Calculated properties

N occupying the oxygen site in amorphous 1:4:1 In-Ga-Zn oxide, O site, d(O–Ga) = 1.85, 1.90, 2.13 Å and d(O–Zn) = 2.20 Å in the defect-free cell by HISS (remark: a learned potential made the glass; not checked against measurements, and a related check on crystals missed; one site in one model; includes a lasting rearrangement of the glass) → (+/-) defect level below the bottom of the conduction band 1.33 eV, (+/-) defect level above the top of the valence band 2.48 eV
O interstitial in 2:3:1 (In:Ga:Zn) amorphous In-Ga-Zn oxide, peroxide-type site, coordination in charge state 0: O_a (Ga 1.94 Å, In 2.12 Å), O_b (Ga 2.00 Å, In 2.61 Å) by DD-PBE0 (remark: a learned potential made the glass; not checked against measurements, and a related check on crystals missed; one site in one model; includes a lasting rearrangement of the glass) → (0/2-) defect level below the bottom of the conduction band 1.92 eV, (0/2-) defect level above the top of the valence band 1.69 eV
self-trapped holes (peroxide, charge state +2) in amorphous In-Zn-O (In:Zn = 1:3), averaged over sites at the valence band maximum by DD-PBE0 (remark: a learned potential made the glass; not checked against measurements, and a related check on crystals missed) → (2+/0) defect level below the bottom of the conduction band 1.59 eV, (2+/0) defect level above the top of the valence band 1.18 eV
O-vacancy defect in an a-In-Zn-O film composition of In:Zn = 1:5 (atomic), avg. over sites by HISS (remark: a learned potential made the glass; not checked against measurements; some of its traps are shallow in r2SCAN, and may ionise in a larger cell) → (2+/0) defect level below the bottom of the conduction band -0.12 eV, energy separation E_C − E_T for the +2/0 transition, each charge state having made any downhill hop -0.19 eV, thermodynamic +2/0 transition level measured down from the CBM, both charges on a single site 0.09 eV
O-O dimer formed by self-trapped holes (peroxide, defect charge +2) in a-InGaZnO4 at a reduced mass density of 5.53 g/cm³, on atoms within a few Å of an O site at the top of the valence band, originally bonded to Ga at 2.00 Å, Zn at 2.06 Å, In at 2.08 Å, In at 2.16 Å by HSE (remark: a learned potential made the glass; not checked against measurements, and a related check on crystals missed; one site in one model; includes a lasting rearrangement of the glass) → (2+/0) defect level below the bottom of the conduction band 1.88 eV, (2+/0) defect level above the top of the valence band 0.69 eV
N_O in amorphous In-Ga oxide (In:Ga = 1:1), O site, original bond lengths 2.02 Å (Ga) and 2.09, 2.17, 2.33 Å (In) by HSE (remark: a learned potential made the glass; not checked against measurements, and a related check on crystals missed; a single hole may be bound too weakly; one site in one model) → (+/0) defect level below the bottom of the conduction band 1.20 eV, (0/-) defect level below the bottom of the conduction band 1.74 eV, (+/0) defect level above the top of the valence band 1.64 eV, (0/-) defect level above the top of the valence band 1.10 eV
interstitial O in amorphous In-Ga oxide (In:Ga = 1:2), at a site where it rests at charge 0 as a peroxide ion, with O bonded to Ga at 2.01 Å, Ga at 2.10 Å, In at 2.45 Å, and O bonded to Ga at 1.94 Å, In at 2.33 Å by DD-PBE0 (remark: a learned potential made the glass; not checked against measurements, and a related check on crystals missed; one site in one model) → (0/2-) defect level below the bottom of the conduction band 1.60 eV, (0/2-) defect level above the top of the valence band 2.40 eV
O2_i molecule in a-In-Ga-Zn-O at an In:Ga:Zn atomic ratio of 1:3:2, average over sites adjacent to voids by DD-PBE0 (remark: a learned potential made the glass; not checked against measurements, and a related check on crystals missed) → (0/2-) defect level below the bottom of the conduction band 1.20 eV, (0/-) defect level below the bottom of the conduction band 1.27 eV, (-/2-) defect level below the bottom of the conduction band 1.13 eV
N on O's site in amorphous In-Ga-Zn oxide (In:Ga:Zn = 4:2:3), at an O site originally bonded to Ga at 1.85 Å, In at 2.09 Å, In at 2.14 Å by HSE (remark: a learned potential made the glass; not checked against measurements, and a related check on crystals missed; a single hole may be bound too weakly; one site in one model; includes a lasting rearrangement of the glass) → (0/-) defect level below the bottom of the conduction band 0.38 eV, (0/-) defect level above the top of the valence band 1.83 eV
O interstitial in 1:3:6 (In:Ga:Zn) amorphous In-Ga-Zn oxide, at a site where it rests at charge 0 as a peroxide ion, with O bonded to Ga at 1.92 Å, Zn at 2.13 Å, Zn at 2.19 Å, and O bonded to Zn at 2.08 Å, Ga at 2.08 Å by r²SCAN (remark: a learned potential made the glass; not checked against measurements, and a related check on crystals missed; a single hole may be bound too weakly; one site in one model; includes a lasting rearrangement of the glass; a lower form of another sort isn't counted; the holes would rather be in the valence band) → (-/2-) defect level below the bottom of the conduction band 1.42 eV, (-/2-) defect level above the top of the valence band -0.02 eV
N on O's site in amorphous Ga2O3, at an O site originally bonded to Ga at 1.79 Å, Ga at 1.86 Å, Ga at 1.98 Å by HISS (remark: a learned potential made the glass; not checked against measurements, and a related check on crystals missed; a single hole may be bound too weakly; one site in one model) → (+/0) defect level below the bottom of the conduction band 3.07 eV, (0/-) defect level below the bottom of the conduction band 1.65 eV, (+/0) defect level above the top of the valence band 1.41 eV, (0/-) defect level above the top of the valence band 2.83 eV
H interstitial in 3:1:2 (In:Ga:Zn) amorphous In-Ga-Zn oxide, N = 168 atoms, sample 5 by DD-PBE0 (remark: a learned potential made the glass; not checked against measurements) → +1/-1 charge-state transition level measured downward from the CBM (each charge at its preferred site, non-hydride configurations excluded at -1) -0.70 eV, trap depth below E_C of the (+1/-1) level, with the energetically preferred site taken for each charge -0.49 eV